r2SCAN+rVV10 run on Na4BaBi2 (R-3m) finished: electrons per atom (filled shells, Ba 5p) = 6.0, band centre from the valence band top (filled shells, Ba 5p) = -13.76 eV, electrons per atom (filled shells, Bi 6s) = 1.8, band centre from the valence band top (filled shells, Bi 6s) = -9.65 eV, electrons per atom (filled shells, Bi 6p) = 4.8, band centre from the valence band top (filled shells, Bi 6p) = -1.06 eV
r2SCAN meta-GGA run on Ta5Ge3 (I4/mcm, No. 140) finished: volume = 16.5 Å³ per atom
r2SCAN meta-GGA run on CaHF (F-43m, No. 216) finished: electron density of states mass = 10 m_e, effective density of conduction states at 300 K = 8.4e+20 per cm³, distance to the next conduction band = 2.70 eV, hole mass = 2.5 m_e, hole density of states mass = 6.1 m_e, effective density of valence states at 300 K = 3.8e+20 per cm³
r2SCAN meta-GGA run on Ba3Mg2In (Cmmm, No. 65) finished: quadrupole coupling size (In) = 82.1 MHz, highest NQR line (In) = 13.5 MHz
r2SCAN meta-GGA run on Hf3Co2Si3 (Cmcm, No. 63) finished: calculated band gap = 0.00 eV
r2SCAN meta-GGA run on Y4AuTeS2 (P2/m, No. 10) finished: states at the Fermi level per eV per atom of its element (Y 4d) = 0.73, states at the Fermi level per eV per atom of its element (Au 5d) = 0.050, states at the Fermi level per eV per atom of its element (Te 5s) = 0.006, states at the Fermi level per eV per atom of its element (Te 5p) = 0.096, states at the Fermi level per eV per atom of its element (S 3p) = 0.073
r2SCAN meta-GGA run on MoCoNi6 (Amm2, No. 38) finished: magnetisation = 0.35 T, spin polarisation at Fermi level = -66 %
HSE06 hybrid DFT run on KBiCrCl6 (C2/c, No. 15) finished: sizes of the largest moments within atomic spheres (Cr) = 3.47 μB
r2SCAN meta-GGA run on Ni2RhPt9 (P4/mmm, No. 123) finished: site moments (Ni) = 1.08 μB, site moments (Rh) = 0.96 μB
r2SCAN meta-GGA run on Mn4ZnGeN2 (P-6m2) finished: net moment = 0.00 μB per atom
HSE06 hybrid DFT run on MgVF6 (C2, No. 5) finished: calculated band gap = 3.23 eV
r2SCAN+rVV10 run on C20H12FeN8Pd (P-1, No. 2) finished: mean Bader charge (Fe) = 1.42 e, mean Bader charge (Pd) = 0.64 e, mean Bader charge (C) = 0.28 e, mean Bader charge (N) = -1.08 e, mean Bader charge (H) = 0.09 e
r2SCAN+U run on ScHfV2O6 (P1, No. 1) finished: nearest neighbours (V–O) = 1.99 Å, nearest neighbours (Hf–O) = 2.02 Å, nearest neighbours (Sc–O) = 2.03 Å
r2SCAN meta-GGA run on Ba2Pd2Al (C2/c) finished: interband ε2 (0.5 eV) = 51, interband ε2 (0.75 eV) = 48, interband ε2 (1 eV) = 37, interband ε2 (1.25 eV) = 25, interband ε2 (1.5 eV) = 18, interband ε2 (2 eV) = 13
HSE06 hybrid DFT run on Cu2Nb3S6 (P3m1, No. 156) finished: calculated band gap = 0.00 eV
r2SCAN meta-GGA run on Cs2TeF7 (C2/c, No. 15) finished: net moment = 0.00 μB per atom